Computed values

formula	case	method	remark	lower bound on the base-10 logarithm of the uptake rate on Ru(0001) relative to SiO$_2$ at 150 °C	lower bound on the base-10 logarithm of the uptake rate on Ru(0001) relative to SiO$_2$ at 250 °C	upper bound on log10 of the uptake-rate ratio, Ru(0001) to SiO$_2$, at 150 °C	upper bound on log10 of the uptake-rate ratio, Ru(0001) to SiO$_2$, at 250 °C
clean Ru(0001) vs. amorphous SiO$_2$ with 4.1 OH/nm²	initial uptake of tricarbonyl(1,3-cyclohexadiene)ruthenium after the inhibitor bis(dimethylamino)dimethylsilane (100 Pa; a layer with a one-molecule gap in each cell wherever it stays), 10 Pa precursor partial pressure	transition-state theory on optB88-vdW//r2SCAN+rVV10 (no better than guessing on published processes)	r2SCAN+rVV10 missed its lab check on sticking probabilities; first steps on ideal surfaces, not a film's selectivity; one patch of a glass that a learned potential made; the limits are for a further step that takes 1 s or no time; the slab has a lower form; this approach missed its lab check on selectivity; uptake on Ru(0001) may be too high; uptake on SiO2 may be too high	10.3	9.4	12.1	10.5